Within LAK on r²SCAN geometries, an O atom (bonded to 3 Ga; 3.69 Å from the defect) at an O vacancy with two H 4.0 and 5.8 Å away (charge +2; as one H on metal and a hydroxyl; the missing O was bonded to 3 Ga; the metals nearest to the vacant site are Ga at 2.1 Å, Ga at 2.2 Å, Ga at 2.6 Å, Ga at 2.8 Å and Ga at 3.0 Å) in amorphous oxide of In and Ga in the atomic ratio 1:5 (remark: such values missed their lab check; a learned potential made the glass; includes a lasting rearrangement of the glass) is found to have a ¹⁷O quadrupolar coupling constant C_Q of 5.71 MHz.

Within HSE06 on r²SCAN geometries, an O atom (bonded to 3 In and 1 Zn; 3.18 Å from the defect) at two interstitial H from a split H2 (charge 0; as one H on metal and a hydroxyl; the metals nearest to either H are Zn at 1.6 Å, Zn at 2.4 Å, In at 2.5 Å, Zn at 2.6 Å and In at 2.7 Å) in amorphous oxide of In and Zn in the atomic ratio 2:1 (remark: such values missed their lab check; a learned potential made the glass) is found to have a ¹⁷O quadrupolar coupling constant C_Q of 2.94 MHz.

Within HSE06 on r²SCAN geometries, an O atom (bonded to 3 Ga; 3.63 Å from the defect) (the higher in coupling of 2 such) at an O vacancy (charge +2; the missing O was bonded to 3 Ga; nearest metals Ga at 1.7 Å, Ga at 2.1 Å, Ga at 2.8 Å, Ga at 3.1 Å and Ga at 3.6 Å) in glassy Ga₂O₃ (remark: such values missed their lab check; a learned potential made the glass; includes a lasting rearrangement of the glass) is found to have a ¹⁷O quadrupolar coupling constant C_Q of 6.58 MHz.

An O atom (bonded to 4 In; 2.90 Å from the defect) at an O vacancy (charge +2; the missing O was bonded to 2 In and 1 Ga; nearest metals Ga at 2.1 Å, In at 2.2 Å, In at 2.3 Å, In at 3.1 Å and Zn at 3.4 Å) in amorphous InGaZnO_x (In/Ga/Zn molar ratio 3/1/1) was studied in HSE06 on r²SCAN geometries (remark: such values missed their lab check; a learned potential made the glass), where its ¹⁷O quadrupolar coupling constant C_Q equals -1.89 MHz.

An O atom (bonded to 4 In; to 3 In without the defect; 2.53 Å from the defect) at an O vacancy with one H 4.1 Å away (charge +1; as H on metal; the missing O was bonded to 4 In; the metals nearest to the vacant site are In at 2.2 Å, In at 2.3 Å, In at 2.5 Å, In at 2.7 Å and Zn at 2.9 Å) in amorphous oxide of In and Zn in the atomic ratio 5:1 was studied in r²SCAN (remark: such values missed their lab check; a learned potential made the glass), where its ¹⁷O quadrupolar coupling constant C_Q equals 3.07 MHz and its asymmetry parameter of the nuclear quadrupole interaction equals 0.46.

An O atom (bonded to 3 In and 1 Ga; 3.80 Å from the defect) at interstitial H (charge -1; as H on metal; nearest metals In at 1.8 Å, Ga at 1.9 Å, In at 2.5 Å, Zn at 2.6 Å and In at 3.2 Å) in amorphous InGaZnO_x (In/Ga/Zn molar ratio 2/3/1) was studied in r²SCAN (remark: such values missed their lab check; a learned potential made the glass; usually not the lowest form at this charge), where its ¹⁷O quadrupolar coupling constant C_Q equals 2.60 MHz and its asymmetry parameter of the nuclear quadrupole interaction equals 0.89.

An O atom (bonded to 2 In and 1 Ga; 2.78 Å from the defect) at an O vacancy (charge 0; the missing O was bonded to 1 In and 2 Ga; nearest metals In at 1.3 Å, Ga at 1.6 Å, In at 3.5 Å, Ga at 3.5 Å and Ga at 3.5 Å) in amorphous oxide of In and Ga in the atomic ratio 1:1 was studied in LAK on r²SCAN geometries (remark: such values missed their lab check; a learned potential made the glass; includes a lasting rearrangement of the glass), where its ¹⁷O quadrupolar coupling constant C_Q equals 4.88 MHz.

An O atom (bonded to 1 In, 1 Ga and 2 Zn; 2.97 Å from the defect) at an O vacancy holding one H (charge +1; as H on metal; the missing O was bonded to 2 In and 2 Zn; nearest metals Zn at 2.0 Å, In at 2.1 Å, In at 2.4 Å, Zn at 2.5 Å and Zn at 3.5 Å) in amorphous InGaZnO_x (In/Ga/Zn molar ratio 2/1/3) was studied in r²SCAN (remark: such values missed their lab check; a learned potential made the glass; the sign means little, as η is near 1), where its ¹⁷O quadrupolar coupling constant C_Q equals -2.65 MHz and its asymmetry parameter of the nuclear quadrupole interaction equals 0.91.

An O atom (bonded to 3 Ga; 2.66 Å from the defect) at an O vacancy (charge 0; the missing O was bonded to 3 Ga; nearest metals Ga at 1.3 Å, Ga at 1.4 Å, Ga at 3.0 Å, Ga at 3.2 Å and Ga at 3.5 Å) in amorphous Ga-Zn oxide (Ga:Zn = 5:1) was studied in r²SCAN (remark: such values missed their lab check; a learned potential made the glass; includes a lasting rearrangement of the glass), where its ¹⁷O quadrupolar coupling constant C_Q equals 6.57 MHz and its asymmetry parameter of the nuclear quadrupole interaction equals 0.50.

An O atom (bonded to 1 In, 1 Ga and 1 Zn; to 2 In, 1 Ga and 1 Zn without the defect; 3.11 Å from the defect) at an O vacancy holding one H (charge +1; as H on metal; the missing O was bonded to 4 In; nearest metals In at 2.1 Å, In at 2.3 Å, In at 2.5 Å, In at 2.6 Å and Ga at 3.3 Å) in amorphous InGaZnO_x (In/Ga/Zn molar ratio 4/1/1) was studied in r²SCAN (remark: such values missed their lab check; a learned potential made the glass), where its ¹⁷O quadrupolar coupling constant C_Q equals 4.55 MHz and its asymmetry parameter of the nuclear quadrupole interaction equals 0.77.

Within HSE06 on r²SCAN geometries, an O atom (bonded to 1 In and 2 Ga; 2.66 Å from the defect) at an O vacancy holding one H (charge -1; as H on metal; the missing O was bonded to 3 Ga; nearest metals Ga at 1.6 Å, Ga at 2.1 Å, Ga at 2.9 Å, In at 3.1 Å and In at 3.4 Å) in amorphous oxide of In and Ga in the atomic ratio 1:2 (remark: such values missed their lab check; a learned potential made the glass; metals trap two of the electrons, and in HSE06 such forms are almost never as stable as charge +1; includes a lasting rearrangement of the glass) is found to have a ¹⁷O quadrupolar coupling constant C_Q of 4.69 MHz.

An O atom (neighbours Ga at 1.96 Å (which has 4 O), Zn at 2.02 Å (4 O), Ga at 2.07 Å (4 O), Zn at 2.10 Å (4 O); 2.48 Å from the defect) at an O vacancy (charge +2; the missing O was bonded to 1 Ga and 3 Zn; nearest metals Ga at 2.1 Å, Zn at 2.3 Å, Zn at 2.4 Å, Zn at 2.5 Å and Zn at 3.2 Å) in amorphous Ga-Zn oxide (Ga:Zn = 1:2) was studied in HSE06 on r²SCAN geometries (remark: such values missed their lab check; a learned potential made the glass), where its ¹⁷O quadrupolar coupling constant C_Q equals -3.80 MHz and its asymmetry parameter of the nuclear quadrupole interaction equals 0.20.

Within HSE06 on r²SCAN geometries, an O atom (neighbours Zn at 1.95 Å (which has 4 O), Zn at 1.96 Å (4 O), In at 2.10 Å (3 O), In at 2.51 Å (5 O); 2.86 Å from the defect) at an O vacancy (charge 0; the missing O was bonded to 1 In and 2 Zn; nearest metals In at 1.2 Å, Zn at 1.8 Å, Zn at 1.8 Å, In at 3.4 Å and Zn at 3.5 Å) in amorphous oxide of In and Zn in the atomic ratio 1:1 (remark: such values missed their lab check; a learned potential made the glass; the sign means little, as η is near 1) is found to have a ¹⁷O quadrupolar coupling constant C_Q of -2.43 MHz and an asymmetry parameter of the nuclear quadrupole interaction of 0.99.

An O atom (bonded to 2 Ga and 1 Zn; 3.66 Å from the defect) at an O vacancy (charge 0; the missing O was bonded to 2 Ga and 1 Zn; nearest metals Zn at 1.3 Å, Ga at 1.6 Å, Ga at 2.8 Å, Ga at 3.2 Å and Ga at 3.5 Å) in amorphous oxide of Ga and Zn in the atomic ratio 2:1 was studied in r²SCAN (remark: such values missed their lab check; a learned potential made the glass; includes a lasting rearrangement of the glass), where its ¹⁷O quadrupolar coupling constant C_Q equals 5.47 MHz and its asymmetry parameter of the nuclear quadrupole interaction equals 0.53.

An O atom (bonded to 1 In, 1 Ga and 1 Zn; 3.59 Å from the defect) at interstitial H (charge +1; as a hydroxyl; nearest metals Ga at 2.4 Å, Zn at 2.5 Å, Ga at 2.7 Å, Zn at 2.8 Å and In at 2.9 Å) in amorphous InGaZnO_x (In/Ga/Zn molar ratio 1/1/2) was studied in LAK on r²SCAN geometries (remark: such values missed their lab check; a learned potential made the glass), where its ¹⁷O quadrupolar coupling constant C_Q equals 4.49 MHz.

Within LAK on r²SCAN geometries, an O atom (bonded to 2 In and 1 Ga; 1.99 Å from the defect) at interstitial H (charge -1; as a hydroxyl; nearest metals Ga at 2.6 Å, In at 2.7 Å, In at 2.7 Å, In at 2.8 Å and Ga at 3.0 Å) in amorphous oxide of In and Ga in the atomic ratio 2:1 (remark: such values missed their lab check; a learned potential made the glass; it may ionize in a larger cell; metals trap two of the electrons, and in HSE06 such forms are almost never as stable as charge +1; the sign means little, as η is near 1) is found to have a ¹⁷O quadrupolar coupling constant C_Q of -3.64 MHz.

An O atom (bonded to 2 In and 1 Ga at 1.92 to 2.14 Å) in amorphous InGaZnO_x (In/Ga/Zn molar ratio 3/2/1) (defect-free, quenched sample 4) was studied in r²SCAN with semicore states (remark: such values missed their lab check; a learned potential made the glass), where its ¹⁷O quadrupolar coupling constant C_Q equals 4.31 MHz.

An O atom (bonded to 2 In, 1 Ga and 1 Zn; 3.18 Å from the defect) at an O vacancy (charge +2; the missing O was bonded to 2 In and 2 Ga; nearest metals In at 2.2 Å, Ga at 2.3 Å, Ga at 2.4 Å, In at 2.7 Å and Ga at 3.3 Å) in glassy InGaZnO₄ was studied in HSE06 on r²SCAN geometries (remark: such values missed their lab check; a learned potential made the glass), where its ¹⁷O quadrupolar coupling constant C_Q equals 2.30 MHz.

Within LAK on r²SCAN geometries, an O atom (bonded to 2 In and 1 Ga; 3.93 Å from the defect) at interstitial H (charge +1; as a hydroxyl; nearest metals Zn at 2.4 Å, Zn at 2.5 Å, Zn at 2.7 Å, Zn at 2.8 Å and Ga at 3.1 Å) in amorphous InGaZnO_x (In/Ga/Zn molar ratio 3/1/2) (remark: such values missed their lab check; a learned potential made the glass) is found to have a ¹⁷O quadrupolar coupling constant C_Q of 4.63 MHz.

An O atom (bonded to 3 Ga and 1 Zn at 1.90 to 2.12 Å) in amorphous oxide of Ga and Zn in the atomic ratio 1:1 (defect-free, quenched sample 4) was studied in LAK on r²SCAN geometries (remark: such values missed their lab check; a learned potential made the glass), where its ¹⁷O quadrupolar coupling constant C_Q equals 3.00 MHz.

An O atom (bonded to 3 Ga and 1 Zn; to 2 Ga and 1 Zn without the defect; 2.38 Å from the defect) at interstitial H (charge -1; as H on metal; nearest metals Ga at 1.6 Å, Zn at 2.1 Å, In at 2.8 Å, Zn at 3.0 Å and Zn at 3.2 Å) in amorphous InGaZnO_x (In/Ga/Zn molar ratio 1/2/1) was studied in HSE06 on r²SCAN geometries (remark: such values missed their lab check; a learned potential made the glass; usually not the lowest form at this charge), where its ¹⁷O quadrupolar coupling constant C_Q equals 2.32 MHz.

An O atom (bonded to 1 In and 3 Zn; 4.00 Å from the defect) at interstitial H (charge -1; as H on metal; nearest metals Zn at 1.7 Å, In at 2.0 Å, Zn at 2.8 Å, In at 3.3 Å and Zn at 3.4 Å) in amorphous InGaZnO_x (In/Ga/Zn molar ratio 1/1/4) was studied in r²SCAN (remark: such values missed their lab check; a learned potential made the glass; usually not the lowest form at this charge), where its ¹⁷O quadrupolar coupling constant C_Q equals -3.04 MHz and its asymmetry parameter of the nuclear quadrupole interaction equals 0.36.

An O atom (bonded to 3 Ga; 2.78 Å from the defect) at an O vacancy (charge +2; the missing O was bonded to 2 Ga and 1 Zn; nearest metals Ga at 2.2 Å, Zn at 2.5 Å, Ga at 2.9 Å, Ga at 3.0 Å and Ga at 3.2 Å) in amorphous InGaZnO_x (In/Ga/Zn molar ratio 1/4/1) was studied in HSE06 on r²SCAN geometries (remark: such values missed their lab check; a learned potential made the glass; includes a lasting rearrangement of the glass), where its ¹⁷O quadrupolar coupling constant C_Q equals 6.83 MHz.

An O atom (of a hydroxyl; neighbours Zn at 1.95 Å (which has 4 O), Zn at 1.99 Å (4 O), Zn at 2.10 Å (4 O); H at 1.023 and 2.28 Å; 1.02 Å from the defect) at two interstitial H from a split H2 (charge 0; as one H on metal and a hydroxyl; the metals nearest to either H are In at 1.9 Å, Zn at 2.4 Å, Zn at 2.4 Å, Zn at 2.5 Å and Zn at 2.5 Å) in amorphous In-Ga-Zn oxide (In:Ga:Zn = 2:1:2) was studied in LAK on r²SCAN geometries (remark: such values missed their lab check; a learned potential made the glass), where its ¹⁷O quadrupolar coupling constant C_Q equals -2.96 MHz and its asymmetry parameter of the nuclear quadrupole interaction equals 0.54.

Within r²SCAN, an O atom (bonded to 2 In and 2 Zn; 2.81 Å from the defect) at an O vacancy holding one H (charge -1; as H on metal; the missing O was bonded to 5 Zn; nearest metals Zn at 1.8 Å, Zn at 1.9 Å, Zn at 2.1 Å, Zn at 2.2 Å and Zn at 2.3 Å) in amorphous oxide of In and Zn in the atomic ratio 1:2 (remark: such values missed their lab check; a learned potential made the glass; it may ionize in a larger cell; metals trap two of the electrons, and in HSE06 such forms are almost never as stable as charge +1) is found to have a ¹⁷O quadrupolar coupling constant C_Q of -1.46 MHz and an asymmetry parameter of the nuclear quadrupole interaction of 0.84.

An O atom (bonded to 4 Zn at 1.96 to 2.07 Å) in amorphous oxide of Ga and Zn in the atomic ratio 1:5 (defect-free, quenched sample 4) was studied in r²SCAN with semicore states (remark: such values missed their lab check; a learned potential made the glass), where its ¹⁷O quadrupolar coupling constant C_Q equals 1.76 MHz.

An O atom (bonded to 2 In and 2 Zn; 2.75 Å from the defect) at an O vacancy with one H 3.4 Å away (charge -1; as H on metal; the missing O was bonded to 3 In and 1 Zn; the metals nearest to the vacant site are In at 1.7 Å, Zn at 2.0 Å, Zn at 2.2 Å, Zn at 2.7 Å and Zn at 3.0 Å) in amorphous oxide of In and Zn in the atomic ratio 1:3 was studied in HSE06 on r²SCAN geometries (remark: such values missed their lab check; a learned potential made the glass; it may ionize in a larger cell; metals trap two of the electrons, and in HSE06 such forms are almost never as stable as charge +1; the sign means little, as η is near 1), where its ¹⁷O quadrupolar coupling constant C_Q equals -1.94 MHz.

An O atom (bonded to 4 In; 3.35 Å from the defect) at interstitial H (charge -1; as H on metal; nearest metals Zn at 1.7 Å, In at 1.9 Å, In at 2.7 Å, In at 3.3 Å and Ga at 3.3 Å) in amorphous In-Ga-Zn oxide (In:Ga:Zn = 5:1:3) was studied in HSE06 on r²SCAN geometries (remark: such values missed their lab check; a learned potential made the glass; usually not the lowest form at this charge), where its ¹⁷O quadrupolar coupling constant C_Q equals 2.32 MHz.